Compound & Space group & System & Functional & Remark & Result \\
\hline
Si0.5Ge0.5(100)-(2×1), with one F on each dimer atom & - & etch step F2(g) → 2 F (together on a further Si), with the surface's Ge-Si and Si-F parted (the first reaction of F2 near the Ge-Si back bond of (*Si)GeF3; once the site has reacted with 2 F2), at a site where one Si atom starts bonded to Si at 2.35, Si at 2.37, Si at 2.37, Ge at 2.38 Å, 1.22 nm² cell & r²SCAN+rVV10 & one random arrangement of the alloy & zero-point correction to the adsorption energy before reaction 0.02 eV; zero-point correction to the reaction energy (from the separated reactants to the product) 0.08 eV \\
the gas-phase abstraction Ru(dmpd)2 + H → Ru(CH3C(CH2)CHC(CH2)CH2)(dmpd) + H2 & - & dmpd: 2,4-dimethylpentadienyl & ωB97X-D3(BJ) & - & activation entropy at 298 K and 1 bar (from separated reactants, doublet path) -91.5 J/(mol K); zero-point contribution to the activation enthalpy (from separated reactants, doublet path) -6.4 kJ/mol \\
tantalum (Ta) & No. 229 & [111] tensile test at a constant confining pressure of 8 GPa, other stresses relaxed, stress and strain measured from the hydrostatically compressed state & DFT (r2SCAN) & - & transverse strain (along [1-10], at 1% tensile strain) -0.3 %; transverse strain (along [1-10], at 2.5% tensile strain) -0.8 %; transverse strain (along [1-10], at 5% tensile strain) -1.6 %; transverse strain (along [1-10], at 7.5% tensile strain) -2.4 %; transverse strain (along [1-10], at 8.8% tensile strain) -3.0 %; transverse strain (along [1-10], at 10% tensile strain) -3.5 % \\
δ-Ni$_2$Si(100) slab (cell axes b < a < c) with Ni termination and a SiF adsorbate layer & - & periodic surface cell of 1.05 square nanometres & r²SCAN+rVV10//rev-vdW-DF2 & not checked against measurements & mean formation energy per adsorbate (1.0 per nm², against HF(g), SiH4(g) and H2(g)) -1.96 eV; mean formation energy per adsorbate (3.8 per nm², against HF(g), SiH4(g) and H2(g)) -2.28 eV; mean formation energy per adsorbate (5.7 per nm², against HF(g), SiH4(g) and H2(g)) -2.25 eV; mean formation energy per adsorbate (7.6 per nm², against HF(g), SiH4(g) and H2(g)) -2.29 eV; mean formation energy per adsorbate (9.6 per nm², against HF(g), SiH4(g) and H2(g)) -2.14 eV; mean formation energy per adsorbate (11.5 per nm², against HF(g), SiH4(g) and H2(g)) -1.95 eV \\